DFT results

Within transition-state theory on r²SCAN+rVV10, the etch step (*Ge)3Ge(OH) + H2O(g) + H2O(g) → (*Ge)2Ge(OH)2 + *GeH + H2O(g) (H2O breaking the Ge-Ge back bond, with a second H2O as the proton's relay) on H-Ge(111) surface with each top Ge atom singly terminated (1.25 nm² cell) (remark: this method missed its lab check on barriers) is found to have a log10(k/s⁻¹) for barrier crossing from the adsorbed state at 25 °C of -30.0, a log10(k/s⁻¹) for barrier crossing from the adsorbed state at 250 °C of -12.4 and a log10(k/s⁻¹) for barrier crossing from the adsorbed state at 600 °C of -3.0.
Within DD-r²SCAN, interstitial carbon (C_i) in monoclinic zirconium oxide (net spin 1 μB at charge -3 and 0 μB at charge -4, in a metastable form at charge -3) (remark: one charge is never the lowest (negative U); the same atoms are lower as another defect; the host also self-traps holes; such values missed their lab check) is found to have a vertical emission energy for recombination of a valence band hole with the defect in charge state -4 of 2.60 eV and a vertical photoionization energy for hole emission from charge state -3 of 5.27 eV.
Within r²SCAN+rVV10//rev-vdW-DF2, the reaction Hf(cyclo[CCHCHCHCH])Cp(NH)* → Hf(cyclo[CCHCHCHCH])(Cp)* + NH* on Hf/N-terminated HfN(100) (remark: this method puts whole depositions too far uphill) is found to have a reaction energy with each species adsorbed separately of 1.81 eV.
Within B3LYP-D4/C-PCM, the aqueous species Cd(OH)(H2O)2–SH (before any attack on the bond shown by the dash) is found to have a d(Cd–S) for the bond to the leaving group of 2.434 Å.
the reaction Cu(P(CH3)3)(acac)(g) + 7/4 O2(g) → Cu(s) + CH3C(O)CHCO(g) + P(CH3)3(g) + CO2(g) + 3/2 H2O(g) (acac: acetylacetonate) was studied in optB88-vdW//rev-vdW-DF2 (remark: this method missed its lab check, putting depositions too far uphill), where its E_elec(products) − E_elec(reactants) equals -5.79 eV, its Gibbs reaction energy at 200 °C, all gases at 1 bar each equals -7.13 eV, its Gibbs reaction energy at 300 °C, all gases at 1 bar each equals -7.39 eV and its Gibbs reaction energy at 400 °C, all gases at 1 bar each equals -7.65 eV.
Within r2SCAN meta-GGA, hexagonal GaN (P63mc) with Sn substituting for 6.25% of the N atoms (2.7×10²¹ cm⁻³) (periodic array of neutral dopants, at the undoped r2SCAN lattice, no spin-orbit coupling) (remark: not checked against measurements) is found to have a VBM shift upon doping, with host-core alignment of -0.140 eV, a band-unfolding weight of the VBM state of 64 %, a Sn character at the top of the valence band of 0.5 %, an exchange splitting of the valence band maximum (minority minus majority spin) of 0.006 eV, a CBM shift upon doping, with host-core alignment of -0.067 eV and a spectral weight retained by the conduction band edge of 75 %.
The reaction O(g) → O(surface) on initially unpassivated InP(110) with oxygen adsorbed to an areal density of 4.1 atoms/nm² (1.47 nm² cell) was studied in r²SCAN+rVV10 (remark: this method missed its lab check on metals; a rebuilt layer, which a real surface needn't reach), where its ΔE_r averaged over coverage from 0 to this value equals -5.91 eV.
Within RPBE, Ni4 cluster adsorbed on clean TaC(100) (lowest form found, unreacted with the surface) (remark: the same calculation in r2SCAN+rVV10 missed its lab check) is found to have a per-atom dissociation energy of the supported cluster into isolated adatoms of 0.67 eV, a dissociation energy for loss of one atom as an isolated adatom of 1.00 eV, a per-atom energy with the bulk metal as zero of 0.47 eV, an E_bind per atom, free-atom reference (positive = stable) of 3.66 eV and a ΔE of fission into supported clusters of size 2 and 2 of 0.84 eV.
Within transition-state theory on r²SCAN+rVV10 with PBEsol's prefactor, one Hf adatom at the triangular-microfaceted B step of the Ru(0001) surface (remark: this method missed its lab check on barriers; the program warned about an electronic state; the slab's magnetism may be an artefact) is found to have an interlayer mass-transport rate per path, hopping mechanism, downward, at 25 °C of 7.8e-07 s⁻¹, an interlayer mass-transport rate per path, hopping mechanism, downward, at 100 °C of 0.0038 s⁻¹, an interlayer mass-transport rate per path, hopping mechanism, downward, at 250 °C of 62 s⁻¹ and an interlayer mass-transport rate per path, hopping mechanism, downward, at 400 °C of 13000 s⁻¹.
ZrO2:Y (12.5 cat%) in the monoclinic P21/c phase with compensating V_O on 3.12% of sites (clamped to the polar phase's (001) plane at -2% biaxial strain, in its own lowest orientation, one quasi-random Zr28Y4O62 cell) was studied in r²SCAN+rVV10, where its volume/cation equals 34.70 Å^3 and its average in-plane stress (positive = tensile, negative = compressive) equals -8.8 GPa.
the gas-phase dissociation SeMe(OSiMe3) → Se(OSiMe3) + CH3 was studied in r²SCAN-D4//ωB97X-D3(BJ) (remark: not checked against measurements), where its BDE at 0 K equals 2.38 eV.
Iodine hopping between interstitial positions in Ti2N (dititanium nitride) (P4_2/mnm) (at the highest saddle for diffusion in three dimensions, I next to 7 Ti and 3 N, host Ti/N displaced off the lattice sites) was studied in r2SCAN meta-GGA, where its I LVM energy (lowest of 3 modes, fixed host) equals 18 meV, its ħω_2 of I in the frozen host (ω_1 ≤ ω_2 ≤ ω_3) equals 25 meV and its energy of the highest of the three local vibrational modes of I in a frozen host lattice equals 32 meV.